{"formula": "CdZn2S3", "sg": "I-4m2", "case": "+2.25% biaxial strain in the (001) plane", "xc": "SCAN", "calculated smallest direct gap [eV]": 2.058}
{"formula": "RbK3Na4S4", "sg": "I4mm", "case": "+1.8% shear strain between [100] and [001]", "xc": "PBEsol", "total energy per atom referenced to zero strain [meV atom⁻¹]": 0.319, "τ_shear [GPa]": 0.220}
{"formula": "ordered ZnSe0.5Te0.5", "sg": "P3m1, #156", "xc": "HISS+SOC", "electron effective mass m* [m_e]": 0.15}
{"formula": "W3C2", "sg": "R-3c, #167", "xc": "r2SCAN+SOC", "density of states within about 0.2 eV of the Fermi energy [states/eV per atom]": 0.558}
{"formula": "Mn2CoSn", "sg": "F-43m, #216", "case": "(111) plane strained biaxially by +1%", "xc": "HSE06", "density of states within about 0.2 eV of the Fermi energy [states/eV per atom]": 0.433, "total energy per atom referenced to zero strain [meV atom⁻¹]": 2.252, "direction-averaged in-plane stress σ_ip (positive for tension) [GPa]": 2.096}
{"formula": "HfRuTe", "sg": "F-43m, #216", "xc": "r2SCAN", "electron effective mass m* [m_e]": 0.17}
{"formula": "InGa3P4", "sg": "P3m1", "xc": "r2SCAN+D3(BJ)", "calculated smallest direct gap [eV]": 1.285}
{"formula": "Ba2YZrO6", "sg": "C2/m", "xc": "r2SCAN", "atomic volume [Å³ per atom]": 16}
{"formula": "ordered Zn0.5Cd0.25Hg0.25S0.75Se0.25", "sg": "Amm2, #38", "case": "(100) in-plane biaxial strain of +2.25%, no out-of-plane cell relaxation", "xc": "r2SCAN", "lowest zone-center optical phonon frequency (negative if imaginary) [cm^-1]": 29.10}
{"formula": "Cd2Ge", "sg": "Fm-3m, #225", "xc": "PBEsol", "remark": "without LO-TO splitting", "top zone-centre optical mode [cm^-1]": 128}
{"formula": "L12 MnPt3", "sg": "Pm-3m", "case": "-1% biaxial strain in the (111) plane", "xc": "HSE06", "net magnetization [μB/atom]": 1.3, "experimental value": "unstrained MnPt3 (Cu3Au type, Pm-3m): saturation moment per atom 1.03 μB (77 K)"}
{"formula": "SrCdOTe", "sg": "P63mc, #186", "xc": "HSE06", "remark": "without LO-TO splitting", "top zone-centre optical mode [cm^-1]": 518}